## OH-terminated α-cristobalite SiO₂(101), 4.9 single SiOH/nm², reaction O-InMe2* + O3 → O-InMe(CH2-OOOH)* (oxidant's insertion; following O-H* + InMe3 → O-InMe2* + CH4; the grafted In is bonded to one O and one OH of the surface), 1.63 nm² simulation cell
r2SCAN+rVV10 results
remark: not checked against measurements; an electron probably moves on adsorption; the surface has already gained unpaired spins
energy of adsorption before reaction, with negative values for bound states: -0.82 eV